Computed values

hydroxylated wz-ZnO(0001) (5.6 μ-OH nm⁻²), Sn atom (in C2H7O3Sn; bonded to 3 O, and to 2 O of the surface) of the adsorbed product of the step O-Sn(OMe)3* + H2O → O-Sn(OH)(OMe)2* + MeOH (earlier: Sn(OMe)4 monomer binds at O-H and loses OMe as MeOH), adsorption density 0.92 nm⁻²; PBEsol ΔSCF on r²SCAN+rVV10 geometries (remark: not checked against measurements; the slab has an unscreened polarization field; the product may have lower forms); core-level Sn 3d5/2 binding-energy shift (relative to Sn bonded to 4 O in gaseous Sn(OMe)4) -3.14 eV